First-principles data

CH3C(O)CHC(CH2)O elimination step Ir(CH3C(O)CHC(CH2)O)(acac)2* ⟶ Ir(acac)2* + CH3C(O)CHC(CH2)O* on an Ir(100) slab, acac: acetylacetonate
functional: rev-vdW-DF2
remark: the barrier may be too low, as DFT didn't follow the whole path
length of the breaking Ir-O bond in the transition state: 2.79 Å
abs(ν_imag) at the TS, rigid slab: 33 cm-1
Q_ads^TS (Bader, net): -1.17 e
ΔZPE‡ (forward): -0.18 eV